DFT results

Si(100)-(2×1), with one OH and one H on each dimer, and every OH on the same side of the row, band of the symmetric Mo-O stretch of O bonded to Mo (one mode per cell) at the reacting site after the step O-H* + MoO2Cl2 → O-MoO2Cl* + HCl, 1.2 nm² cell
functional: r2SCAN+rVV10
remark: the product may have lower forms
mean bond length ⟨r⟩ of the stretching bonds: 1.686 Å
Cartesian harmonic force constant k coupling the two atoms along their bond: 48.6 eV/Å²

amorphous SiO2 with 4.1 OH/nm², band of the antisymmetric Si-Cl stretch of Cl bonded to Si (mixed with the skeletal bend at Si bonded to three Cl and O; the lower in wavenumber of 2 such; one mode per cell) at the reacting site after the step O-H* + SiCl4 → O-SiCl3* + HCl, 1.5 nm² surface cell
functional: rev-vdW-DF2
remark: one small patch, and a learned potential made the glass; the product may have lower forms
mean bond length ⟨r⟩ of the stretching bonds: 2.049 Å